Computed values

monoclinic PbCd3Se2S2 [Cm] by DD-r2SCANH -> calculated band gap 2.48 eV
orthorhombic CuCN2 [Cmcm] by PET-MAD-S 1.6 (machine-learned potential) (remark: doubtful: it includes the strain energy of another functional's geometry) -> formation energy per atom 0.27 eV atom⁻¹
trigonal Zr2Pd3NiAl2(11-20) surface [P3m1], 8.4 Å film by DFT-HSE06 (remark: doubtful: it includes the strain energy of another functional's geometry) -> surface formation energy 1.86 J m-2
PtPdSeS3 [Cm] by TPSS (remark: doubtful: it includes the strain energy of another functional's geometry) -> ΔH_mix relative to PtPdS4 (C2/m) and PtPdSe4 (C2/m) 6.180 meV atom⁻¹